First-principles data

We ran r2SCAN on Cd11Ga(CN2)12(101) in C2/m, #12 and found that its E_vac − E_VBM is 5.05 eV.

When BaFeTeO6 in P312 is calculated with r2SCAN+U (remark: the magnetic order is undecided), the magnetic moment per atom is 0.44 μ_B/atom.

When ScIn7Ga24O48 in Cm, #8 is calculated with B3LYP, the mean atomic volume is 12.2 Å^3/atom.

We ran r2SCAN on Zr4CuN2(001) in Cmcm, #63 and found that its surface energy per unit area is 2.23 J/m².

We ran r2SCAN on MgZn2Te3 in Cc, #9 and found that its optical dielectric constant calculated with r2SCAN is 6.72.

When NaCl-type indium arsenide(110) is calculated with r2SCAN, the surface energy per unit area is 0.53 J/m². When InAs (F-43m) is measured, the surface energy is 0.43 J/m² (single crystal, (110) face, indentation).

When Zr6Co16Ge7 in Fm-3m is calculated with r2SCAN, the formation enthalpy is -0.40 eV/atom.

We ran the study of a defect (r2SCAN, along one configuration coordinate) on a Li(Mg) center in magnesium sulfide (MgS) in F-43m, #216 and found that its defect electron-phonon coupling strength (Huang-Rhys S) is 27.2 and its RT width of the acceptor PL band is 0.533 eV.